{"formula": "LiYCl4", "sg": "P4/nbm", "xc": "the Bethe-Salpeter equation (on r2SCAN's bands)", "lowest singlet exciton binding energy from the Bethe–Salpeter equation [eV]": 1.071, "first bright exciton energy above S_1 [meV]": 94, "total oscillator strength density of the lowest-lying bright exciton [per nm³]": 0.70, "singlet–triplet energy gap ΔE_ST [meV]": 31.9}
{"formula": "IrNbSi", "sg": "Pnma, no. 62", "xc": "r2SCAN meta-GGA", "formation energy per atom [eV atom⁻¹]": -0.9}
{"formula": "AlNiYb", "sg": "P-62m, no. 189", "xc": "DFT (PBEsol)", "f → unoccupied band transition energy within Hubbard-I [eV]": 5.3}
{"formula": "orthorhombic TiCaO3", "sg": "Pnma, no. 62", "xc": "r2SCAN meta-GGA", "ω_max(Γ) without LO-TO splitting [1/cm]": 813, "dominant Raman peak position (120–400 cm⁻¹ window) [1/cm]": 253, "scattering efficiency S of the strongest band at Raman shifts from 120 to 400 cm⁻¹ [10⁻⁹ per cm and steradian]": 88.9, "total Raman scattering efficiency in the 120–400 cm⁻¹ range (excluding LO modes) [10⁻⁹ per cm and steradian]": 291.0, "Raman area ratio A_peak/A_total (strongest peak within 120–400 cm⁻¹ over full spectrum) [%]": 17}
{"formula": "ScZnCuF6", "sg": "R3, no. 146", "xc": "r2SCAN meta-GGA", "formation energy per atom [eV atom⁻¹]": -2.9}
{"formula": "In2Ba4N", "sg": "Cmmm, no. 65", "xc": "r2SCAN meta-GGA", "D_calc [g cm⁻³]": 5.39, "formation energy with respect to competing phases [meV/atom]": 22, "cohesive energy of the solid [eV atom⁻¹]": 3.10, "electronic DOS g(E_F) [per eV per atom]": 0.73}
{"formula": "Cu3NbTeSe3", "sg": "R3m", "xc": "r2SCAN with spin-orbit coupling", "single-axis share of the spin texture at the conduction band minimum in r²SCAN [%]": 70, "r2SCAN overall share of conduction-band-edge spins along a single axis [%]": 45, "valence-band-edge valley splitting calculated with r²SCAN [meV]": 0.000}
{"formula": "Ge5Te4I2", "sg": "Cm, no. 8", "xc": "vdW-DF-cx, at 0 K, by one route", "P_s [μC cm⁻²]": 32.7}
{"formula": "ReLiO3", "sg": "R3c, no. 161", "xc": "r2SCAN meta-GGA", "site magnetic moment (max.) [μ_B]": 0.65, "magnetisation μ_0M [T]": 0.00, "Fermi-level spin polarization magnitude [%]": 0.0, "energy advantage of parallel spin alignment over the best alternative arrangement [meV per magnetic atom]": -38}
{"formula": "BeSn4O8B2", "sg": "P-4, no. 81", "xc": "HSE06 hybrid DFT", "calculated lowest direct bandgap [eV]": 2.15}
{"formula": "LuTlNa2O4", "sg": "P2/c, no. 13", "case": "temperature: 300", "xc": "Boltzmann equation in PET-MAD, on a structure that the potential relaxed and DFT didn't", "coherence fraction κ_C/κ_L at 300 K (MLIP, BTE) [%]": 12, "relative weight of the four-phonon channel in the scattering of phonons that carry heat, from MLIP-based Boltzmann transport at 300 K [%]": 11, "phonon mean-free-path at a normalised accumulated thermal conductivity of 0.5 at 300 K (Peierls–Boltzmann equation, ML interatomic potential) [nm]": 22.0}
{"formula": "Sn4MgLi3", "sg": "P4/mmm, no. 123", "xc": "anisotropic Eliashberg theory in r2SCAN", "r2SCAN superconducting critical temperature from the anisotropic Eliashberg equations [K]": 1.3}